Q: What does B3LYP-D4/C-PCM with no outer waters give for [Cu(C3H2O4)(H2O)2]- in aqueous media (T-shaped, singlet, ligand bound by 1 carboxyl O; ligand, in any protonation state: malonate)?
A: The highest harmonic wavenumber is 3817 cm-1.

Q: What does DD-RSH-CAM give for K on Ga's site in wurtzite GaN [P63mc]?
A: The emission width at 300 K (electron capture at charge -1) is 0.54 eV.

Task: estimate the r²SCAN+rVV10 result for one Fe adatom on free-standing monolayer h-BN carrying a single Stone-Wales defect (at its deepest site) (remark: the atom heals the defect).
Answer: height above the sheet's mid-plane 2.24 Å, Bader charge of Fe 0.12 e, Hirshfeld moment of Fe 3.92 μB, net spin moment 4 μB, shortest Fe-N distance 2.20 Å and shortest Fe-B distance 2.44 Å

Q: What does rev-vdW-DF2//r²SCAN+rVV10 give for the reaction SiH4(g) → SiH3* + H* (dissociative adsorption; SiH3 goes to the Al adatom and H to the N rest atom) at an adatom and the nearest rest atom (bare Al and bare N) on clean AlN(000-1)-2×2 with Al adatoms (1.00 nm² cell) (remark: r2SCAN+rVV10 missed its lab check on barriers; a lower path may exist)?
A: The activation barrier (from the adsorbed state) is 0.13 eV, the transition-state energy (relative to the separated reactants) is -0.42 eV and the reverse barrier is 2.04 eV.

Task: estimate the scalar-relativistic MP2 result for a neutral Ne atom interacting with a neutral As atom in vacuum (lowest electronic state found, relative to the separate atoms) (remark: not checked against measurements).
Answer: interaction energy (2.8 Å apart) 0.140 eV, interaction energy (3 Å apart) 0.067 eV and interaction energy (3.25 Å apart) 0.023 eV

Task: estimate the r2SCAN meta-GGA result for a Zn atom (bonded to 4 O; to 5 O without the defect; 2.61 Å from the defect) at an O vacancy (charge 0; the missing O was bonded to 2 In and 2 Zn; nearest metals In at 1.7 Å, Zn at 2.1 Å, In at 2.2 Å, Zn at 2.6 Å and Ga at 3.2 Å) in amorphous In-Ga-Zn oxide (In:Ga:Zn = 3:1:1) (remark: such values missed their lab check; a learned potential made the glass).
Answer: quadrupole coupling C_Q of ⁶⁷Zn 14.7 MHz and field-gradient asymmetry η 0.61

Q: What does HSE06-D3(BJ)//r²SCAN+rVV10 give for the reaction O-Hf(NEtMe)3* + H2O2 → O-Hf(NEtMe)2(OOH)* + HNEtMe (co-reactant's ligand exchange; following O-H* + Hf(NEtMe)4 → O-Hf(NEtMe)3* + HNEtMe; the grafted Hf is bonded to one O and one OH of the surface) on α-cristobalite SiO2(101) with 4.9 single silanols per nm² (1.63 nm² cell) (remark: not checked against measurements)?
A: The adsorption energy before reaction (negative if bound) is -0.76 eV, the reaction energy (from the separated reactants to the separated products) is -0.55 eV, the reaction energy (from the separated reactants to the separated products, at the best site found) is -0.91 eV, the reaction energy (from the separated reactants to the adsorbed products, before desorption) is -1.16 eV and the desorption energy of the gaseous product is 0.61 eV.

Task: estimate the DFT (PBEsol) result for the [011]-oriented step edge on the (100) face of Ir (iridium) [Fm-3m, No. 225] (unreconstructed, one layer high, from the vicinal (7 -1 1) surface with terraces 9.5 Å wide, for the Ir atom with 10 neighbours within 3.25 Å).
Answer: outward displacement from the bulk site (normal to the vicinal surface) 0.06 Å, mean change in its bond lengths from the bulk -0.4 % and centre of its occupied d states (relative to the Fermi level) -3.38 eV

Task: estimate the PBE0-D3(BJ)//ωB97X-D3(BJ) result for ion-pair production in the gas phase (e + PHF2 → PHF⁺ + F⁻ + e) (remark: not checked against measurements).
Answer: thermochemical threshold energy at 0 K 11.33 eV

Q: What does HSE06-D3(BJ)//r²SCAN+rVV10 give for the etch reaction ZnCl2(s) + 2 C2H6(g) → Zn(C2H5)2(g) + 2 HCl(g) of ZnCl2(s) [Pna21] (remark: only r2SCAN+rVV10 has a lab check's verdict)?
A: The overall reaction energy per atom removed is 4.94 eV.

Task: estimate the r²SCAN on HSE06 geometries result for a V(O) center in HfSiO4 (hafnium silicate) [I41/amd, No. 141] (charge -1, spin 1/2, about Cs symmetry, nucleus: O with 1 Si at 1.63 Å and 2 Hf at 2.11 to 2.22 Å, 2.22 Å from the atom with the most spin) (remark: this charge is never the stable one; in a test radical the isotropic part was over 25% off the all-electron value).
Answer: isotropic ¹⁷O hyperfine coupling a -16.1 MHz and axial ¹⁷O hyperfine coupling b (A∥ = a + 2b) -2.45 MHz

Task: estimate the ωB97M-V//ωB97X-D3(BJ) result for the gas-phase reaction Ru(C2H5)Cp(CO)2 + Si(O)(OSiH3)3 → Ru(C2H4)Cp(CO)2 + Si(OH)(OSiH3)3 (second reactant: a molecular model of a non-bridging oxygen, which is an Si-O radical; surface modeled: silica) (remark: not checked against measurements).
Answer: reaction enthalpy at 298 K -124.7 kJ/mol, Gibbs energy of reaction at 100 °C and 1 bar -126.2 kJ/mol, Gibbs energy of reaction at 200 °C and 1 bar -127.4 kJ/mol, Gibbs energy of reaction at 300 °C and 1 bar -128.8 kJ/mol and Gibbs energy of reaction at 400 °C and 1 bar -130.5 kJ/mol

Q: What does RPBE//rev-vdW-DF2 give for the Ta(NH2)Cl4*-to-Ta(HCl)(NH)Cl3* step on an ε-TaN(10-11) slab terminated by N atoms (remark: a bond is so stretched that an adsorbate may be little more than its pieces; the barrier may be far too high, as the path may not begin at the reactant's lowest pose)?
A: The activation barrier from the adsorbed reactant is 1.36 eV.

Task: estimate the HSE06-D3(BJ)//r²SCAN+rVV10 result for the etch step (*Si)SiH2Cl + HCl(g) → *SiH + SiH2Cl2(g) (HCl breaking the last Si-Si back bond) on Si(111), with one H on each top Si atom (1.15 nm² cell) (remark: r2SCAN+rVV10 missed its lab check on barriers).
Answer: activation barrier (from the adsorbed state) 1.57 eV, transition-state energy (relative to the separated reactants) 1.32 eV and reverse barrier (from the adsorbed products) 2.05 eV

Q: What does LAK on r²SCAN geometries give for an O atom (bonded to 3 In and 1 Ga; 3.42 Å from the defect) at an O vacancy holding one H (charge -1; as H on metal; the missing O was bonded to 2 Ga and 1 Zn; nearest metals Zn at 1.5 Å, Ga at 1.7 Å, Ga at 2.1 Å, In at 3.3 Å and In at 3.8 Å) in a-InGaZnO4 at a low density of 5.24 g/cm³ (remark: such values missed their lab check; a learned potential made the glass; metals trap two of the electrons, and in HSE06 such forms are almost never as stable as charge +1)?
A: The quadrupole coupling C_Q of ¹⁷O is 1.63 MHz.

Q: What does transition-state theory on r²SCAN+rVV10 give for the ligand transfer F* + AlCl(CH3)2 → Cl* + AlF(CH3)2, which hands Cl to a top Zr atom (originally bonded to 5 F and 3 O) on surface-fluorinated monoclinic ZrO2(-111) (F coverage: 18.0 atoms/nm²) (1.33 nm² cell) (remark: this method missed its lab check on barriers; a higher saddle may lie on the way; the barrier may be largely the molecule's release from another site; the products lie above the transition state; the starting site has a lower form; the surface is metastable, as it has a lower form)?
A: The log10 of the rate of crossing the barrier in s⁻¹ (from the gas at 1 Torr, per free site, 350 °C) is 4.4, the log10 of the rate constant of crossing the barrier in s⁻¹ (from the adsorbed state, 150 °C) is 3.7, the log10 of the rate constant of crossing the barrier in s⁻¹ (from the adsorbed state, 250 °C) is 5.4 and the log10 of the rate constant of crossing the barrier in s⁻¹ (from the adsorbed state, 350 °C) is 6.7.